Na₂HgSnCl₆ (R3) by r2SCAN meta-GGA => hole eff. mass (directional harmonic avg.) 1.354 m_e
Zn₃Cd₂HgTe₆ (P3m1) by r2SCAN meta-GGA => hole eff. mass (directional harmonic avg.) 0.208 m_e
Pb₅SnS₅Se (P3m1) by r2SCAN meta-GGA (remark: doubtful) => hole eff. mass (directional harmonic avg.) 0.132 m_e
Na₂BaO₂ (P-3m1) by DFT (PBEsol) (remark: doubtful) => hole eff. mass (directional harmonic avg.) 2.099 m_e
CuAgAl₂Br₈ (C2) by DFT (PBEsol) (remark: doubtful: it relaxed to a cell whose proportions differ from the given one's by over 8%) => hole eff. mass (directional harmonic avg.) 3.400 m_e, Voigt–Reuss–Hill shear modulus 4.85 GPa, Hill-averaged Young's modulus 12.06 GPa, highest Γ-point phonon frequency of the simulation cell 400.1 cm^-1, Voigt-Reuss-Hill Poisson ratio ν_VRH 0.244, speed of sound (longitudinal, polycrystalline) 1.911 km/s
Cu₂BrI (P4₂cm) by PBEsol+D3(BJ) => hole eff. mass (directional harmonic avg.) 0.577 m_e
MgPtO₃ (Cmcm) by DFT (PBEsol) (remark: doubtful) => hole eff. mass (directional harmonic avg.) 1.785 m_e
Ga₄AlAs₃N₂ (C2) by DFT-LDA => hole eff. mass (directional harmonic avg.) 0.864 m_e, energy of mixing ΔE_mix (reference states: Ga₄AlN₅ and Ga₄AlAs₅, both in space group I-4) 158.3 meV per atom
RbCa2O6At (R-3) by DFT (PBEsol) (remark: doubtful) => hole eff. mass (directional harmonic avg.) 3.185 m_e
As2S2Te (R3m) by r²SCAN+rVV10 => hole eff. mass (directional harmonic avg.) 0.407 m_e
HfPt₂S₆ (R-3) by r²SCAN+D3(BJ)-ATM => hole eff. mass (directional harmonic avg.) 1.111 m_e
Ca2Hf3O8 (C2/m) by DFT (PBEsol) (remark: doubtful) => hole eff. mass (directional harmonic avg.) 1.852 m_e